Computed values

## AlRu<sub>2</sub>Ga [Fm-3m]
PET-OMat-S (machine-learned potential) results
Voigt–Reuss–Hill shear modulus: 91.53 GPa
VRH Young's modulus: 237.9 GPa
elastic stiffness constant C<sub>11</sub>: 284.9 GPa
elastic stiffness constant C<sub>12</sub>: 154.1 GPa
elastic stiffness constant C<sub>44</sub>: 114.7 GPa
Poisson's ratio (Voigt–Reuss–Hill average): 0.299

## GeSn2SSe2 [P3m1]
PET-OMAD-S (machine-learned potential) results
Voigt–Reuss–Hill shear modulus: 19.82 GPa
VRH Young's modulus: 51.58 GPa
elastic stiffness constant C<sub>11</sub>: 79.62 GPa
elastic stiffness constant C<sub>12</sub>: 24.95 GPa
elastic stiffness constant C<sub>13</sub>: 34.15 GPa
elastic stiffness constant C<sub>33</sub>: 49.54 GPa

## beta-lithium antimonide
r2SCAN results
Voigt–Reuss–Hill shear modulus: 27.97 GPa
VRH Young's modulus: 65.78 GPa
elastic stiffness constant C<sub>11</sub>: 48.89 GPa
elastic stiffness constant C<sub>12</sub>: 26.31 GPa
elastic stiffness constant C<sub>44</sub>: 50.48 GPa

## MgAg<sub>2</sub>GeS<sub>4</sub> [Aem2]
MACE-MPA-0+D3(BJ) (machine-learned potential) results
Voigt–Reuss–Hill shear modulus: 12.92 GPa
VRH Young's modulus: 36.10 GPa
ω<sub>max</sub>(Γ) of the simulation cell: 393.1 1/cm
total energy with respect to the I-4-ordered phase: 10.38 meV per atom

## Ti<sub>4</sub>LiKO<sub>8</sub> [F-43m]
MACE-MPA-0 (machine-learned potential) results
Voigt–Reuss–Hill shear modulus: 26.13 GPa
VRH Young's modulus: 73.43 GPa
elastic stiffness constant C<sub>11</sub>: 153.9 GPa
elastic stiffness constant C<sub>12</sub>: 116.8 GPa
elastic stiffness constant C<sub>44</sub>: 32.89 GPa

## AlCuNiNb [P4mm]
PET-OMat-S (machine-learned potential) results
Voigt–Reuss–Hill shear modulus: 67.30 GPa
VRH Young's modulus: 176.9 GPa
elastic stiffness constant C<sub>11</sub>: 216.0 GPa
elastic stiffness constant C<sub>12</sub>: 125.4 GPa
elastic stiffness constant C<sub>13</sub>: 136.8 GPa
elastic stiffness constant C<sub>33</sub>: 199.9 GPa

## TaMoB4 [P-6m2]
PET-OMat-S (machine-learned potential) results
Voigt–Reuss–Hill shear modulus: 202.9 GPa
VRH Young's modulus: 492.6 GPa
elastic stiffness constant C<sub>11</sub>: 532.3 GPa
elastic stiffness constant C<sub>12</sub>: 112.5 GPa
elastic stiffness constant C<sub>13</sub>: 189.0 GPa
elastic stiffness constant C<sub>33</sub>: 540.5 GPa

## Al<sub>2</sub>InSc<sub>2</sub>N<sub>5</sub> [R3m], ordered R3m structure with 12% unlike-atom pairs
PET-OMat-S (machine-learned potential) results
Voigt–Reuss–Hill shear modulus: 121.9 GPa
VRH Young's modulus: 304.1 GPa
ω<sub>max</sub>(Γ) of the simulation cell: 697.9 1/cm
E<sub>rel</sub> (reference: R-3m ordering, 0% unlike pairs): -8.574 meV per atom
Poisson's ratio (Voigt–Reuss–Hill average): 0.248
polycrystalline P-wave velocity: 8.395 km/s

## Ni<sub>3</sub>CoFe<sub>3</sub> [Cm]
PET-OMat-S (machine-learned potential) results
Voigt–Reuss–Hill shear modulus: 64.16 GPa
VRH Young's modulus: 169.2 GPa
Poisson's ratio (Voigt–Reuss–Hill average): 0.319
polycrystalline P-wave velocity: 5.314 km/s
transverse wave speed c<sub>T</sub> in a polycrystalline solid: 2.741 km/s
Debye characteristic temperature from elastic data: 408.6 K

## Pb2ZrTiO6 [Pmm2]
MACE-MPA-0 (machine-learned potential) results
Voigt–Reuss–Hill shear modulus: 24.03 GPa
VRH Young's modulus: 64.03 GPa
Poisson's ratio (Voigt–Reuss–Hill average): 0.332
polycrystalline P-wave velocity: 3.614 km/s
transverse wave speed c<sub>T</sub> in a polycrystalline solid: 1.811 km/s
Debye characteristic temperature from elastic data: 246.8 K
experimental value: PbZr0.5Ti0.5O3 (alloy): shear modulus = 30 GPa (ceramic, sample possibly porous)

## AlY<sub>3</sub>N<sub>4</sub> [Pm-3m]
SevenNet-l3i5 (machine-learned potential) results
Voigt–Reuss–Hill shear modulus: 102.8 GPa
VRH Young's modulus: 253.7 GPa
elastic stiffness constant C<sub>11</sub>: 286.3 GPa
elastic stiffness constant C<sub>12</sub>: 95.27 GPa
elastic stiffness constant C<sub>44</sub>: 108.0 GPa

## Ta<sub>3</sub>Zr<sub>2</sub>C<sub>2</sub>N<sub>3</sub> [I4mm]
MACE-MPA-0 (machine-learned potential) results
Voigt–Reuss–Hill shear modulus: 111.4 GPa
VRH Young's modulus: 298.7 GPa
elastic stiffness constant C<sub>11</sub>: 514.7 GPa
elastic stiffness constant C<sub>12</sub>: 282.0 GPa
elastic stiffness constant C<sub>13</sub>: 171.4 GPa
elastic stiffness constant C<sub>33</sub>: 529.8 GPa

## rock-salt GeSe [Fm-3m]
SevenNet-0 (machine-learned potential) results
Voigt–Reuss–Hill shear modulus: 39.26 GPa
VRH Young's modulus: 97.50 GPa
elastic stiffness constant C<sub>11</sub>: 180.9 GPa
elastic stiffness constant C<sub>12</sub>: 3.89 GPa
elastic stiffness constant C<sub>44</sub>: 21.16 GPa
Poisson's ratio (Voigt–Reuss–Hill average): 0.242

## LiGdOS [P4/nmm]
MACE-MPA-0 (machine-learned potential) results
Voigt–Reuss–Hill shear modulus: 30.48 GPa
VRH Young's modulus: 80.26 GPa
elastic stiffness constant C<sub>11</sub>: 174.9 GPa
elastic stiffness constant C<sub>12</sub>: 31.08 GPa
elastic stiffness constant C<sub>13</sub>: 38.69 GPa
elastic stiffness constant C<sub>33</sub>: 104.9 GPa

## In3Ga3P5As [P3m1]
PET-MAD-S 1.6 (machine-learned potential) results
Voigt–Reuss–Hill shear modulus: 36.81 GPa
VRH Young's modulus: 93.67 GPa
elastic stiffness constant C<sub>11</sub>: 122.5 GPa
elastic stiffness constant C<sub>12</sub>: 43.62 GPa
elastic stiffness constant C<sub>13</sub>: 35.15 GPa
elastic stiffness constant C<sub>33</sub>: 145.3 GPa

## K<sub>3</sub>CsSe<sub>6</sub> [Cm]
PET-MAD-S 1.6 (machine-learned potential) results
Voigt–Reuss–Hill shear modulus: 9.11 GPa
VRH Young's modulus: 22.87 GPa
Poisson's ratio (Voigt–Reuss–Hill average): 0.255
polycrystalline P-wave velocity: 2.763 km/s
transverse wave speed c<sub>T</sub> in a polycrystalline solid: 1.584 km/s
Debye characteristic temperature from elastic data: 163.2 K